{"formula": "OH-terminated α-quartz SiO2(0001) with 9.7 OH nm⁻² as geminal silanols", "case": "surface O atom (bonded to H and Si, and to In of the adsorbate; donating an H bond to O; 0.2 Å below the adsorbate-free surface's top heavy atom) beside intact adsorbed InMe3, 0.70 nm⁻² coverage", "xc": "r2SCAN+rVV10", "r(O-H) [Å]": 0.99, "r(O-Si) [Å]": 1.63, "distance from surface O to the bonded In atom of the adsorbate [Å]": 2.42, "H···O distance of the donated hydrogen bond [Å]": 1.69}